1. ZnBeTe2 (space group I-42d): HSE06 enthalpy of formation -0.5 eV per atom
2. Ag2TiO3 (space group C2/m): r²SCAN+rVV10 enthalpy of formation -1.8 eV per atom
3. ThUAl4 (space group F-43m): r2SCAN calculated density 7.72 g/cm³, energy above the lowest-energy combination of other phases 10 meV atom⁻¹, cohesive energy (E_coh) 4.68 eV per atom, DOS(EF) 0.57 per eV per atom
4. BaTh3Au2 (space group P4/mmm): r2SCAN magnetic moment 0.0 μB per atom
5. TbMgNi (space group Cmcm): PBEsol calculated density 6.49 g/cm³, DOS(EF) 0.70 per eV per atom
6. Pu3Mg4Ni4 (space group Immm): r2SCAN mean atomic volume 20 Å^3/atom
7. NbS2Cl2 (space group C2/m): HSE06 theoretical band-gap energy 2.4 eV; vs experiment: band gap 1.89 eV (single crystal, 298 K, indirect, optical absorption)
8. Ba4Ge4H (space group Pmm2): r²SCAN+rVV10 mean atomic volume 29 Å^3/atom
9. 3R-AgScO2: r²SCAN+rVV10 calculated density 5.63 g/cm³, energy above the lowest-energy combination of other phases -24 meV atom⁻¹, cohesive energy (E_coh) 5.80 eV per atom
10. Mn4Rh7Ge6 (space group Im-3m): r2SCAN largest site-resolved magnetic moment 4.17 μB, saturation magnetization 0.00 T, magnitude of the spin polarisation of the Fermi-level density of states 0.0 %, FM stabilisation energy against the most favourable competing order -15 meV per magnetic atom
11. (0001) Rb2O surface (space group P-3m1): r²SCAN+rVV10 E_surf 0.1 J m⁻²
12. ScGaO3 (space group R-3): r2SCAN ionisation energy of a hydrogen-like donor 174.09 meV, donor Bohr radius 2.6 Å, static relative permittivity εr screening a point charge 17.1
13. Ta3BeB5 (space group P-62m): r2SCAN enthalpy of formation -0.7 eV per atom
14. ordered IrIn0.2Ga0.8 (space group P4/mmm): r2SCAN compression modulus 230 GPa
15. YFeBr (space group P-3m1): r²SCAN+rVV10 (remark: the magnetic order is undecided) largest site-resolved magnetic moment 1.75 μB, saturation magnetization 0.19 T, magnitude of the spin polarisation of the Fermi-level density of states 65 %, FM stabilisation energy against the most favourable competing order 0.0 meV per magnetic atom
16. D022 HfGa3 (space group I4/mmm): r2SCAN compression modulus 114 GPa
17. TlPO3 (space group P21/c): r2SCAN enthalpy of formation -2.0 eV per atom
18. Ca2RuH6 (space group Fm-3m): r2SCAN ionisation energy of a hydrogen-like donor 114.50 meV, donor Bohr radius 6.1 Å, static relative permittivity εr screening a point charge 10.9
19. ZnTe doped to 10^17.9 cm⁻³ with phosphorus and grown at 750 °C with the anion chemical potential a fraction 0.45 of the way from the anion-poor to the anion-rich limit: r²SCAN (remark: an upper limit) log10 of the compensating charge concentration in cm⁻³ 12
20. tetragonal ZrOS (space group P4/nmm): r2SCAN mean specific surface energy of the Wulff polyhedron 0.74 J m⁻², area fraction of the dominant facet family in the Wulff shape 50 %, equilibrium morphology flatness 2, crystal elongation from the Wulff construction 1, equilibrium morphology sphericity 0.80, E_f of a 5 nm nanoparticle -2.672 eV per atom
21. CsRh2P2 (space group I4/mmm): r2SCAN calculated density 5.96 g/cm³, cohesive energy (E_coh) 4.54 eV per atom, DOS(EF) 0.27 per eV per atom
22. MgPd2Ga (space group Fm-3m), (110) surface: r2SCAN E_surf 1.1 J m⁻²
23. Cs3Pb2F11 (space group I4/mmm): DD-RSH-CAM with spin-orbit coupling offset of the lowest direct gap above the band gap calculated with DD-RSH-CAM 0.00 eV
24. LiSi5BO12 (space group P1): r2SCAN theoretical direct band gap 5.53 eV
25. 4H polytype of SiC containing 10^18.8 Al dopant atoms/cm³ after growth at 2200 °C with anion share 1: HSE06 defect energies in mass action base-10 logarithm of the hole concentration per cm³ 17.65, log10 of the compensating charge concentration in cm⁻³ 14.34, chemical-potential supersaturation -1.31 eV
26. ordered BaHf0.5Ti0.5O3 (space group Fm-3m): r2SCAN mean atomic volume 14 Å^3/atom
27. alpha-NaFeO2: r²SCAN+U enthalpy of formation -1.8 eV per atom; vs experiment: formation enthalpy -698 kJ/mol, or -1.81 eV/atom (trigonal, 298 K)
28. Ca3NPo (space group Pm-3m), (211) surface: r²SCAN+rVV10 E_surf 0.5 J m⁻²
29. BaNi2Zn (space group R-3m), (0001) surface: PET-MAD ETS for NH3 dissociation (relaxed and evaluated with an ML potential) -0.14 eV, MLIP molecular adsorption energy of NH3 (MLIP-relaxed structures) -0.78 eV, MLIP energy of adjacent coadsorbed NH3 fragments (MLIP-relaxed structures) -1.48 eV
30. Ca3Au4 (space group Immm): PBE magnetic moment 0.0 μB per atom
31. (100) CaDySi surface (space group Pnma): r2SCAN E_surf 0.9 J m⁻²
32. Y2HgSe4 (space group P2/c): r²SCAN+rVV10 calculated density 5.61 g/cm³, cohesive energy (E_coh) 4.50 eV per atom